First-principles data

According to PBEsol, InGa5As6 [Pmm2] (+6.75% shear strain between [001] and [100]) has a nearest-neighbor distance averaged over all atoms of 2.444 angstrom, a shortest center-to-vertex distance in the As coordination polyhedron of 2.427 angstrom and a d_max from As to its first coordination shell of 2.615 angstrom.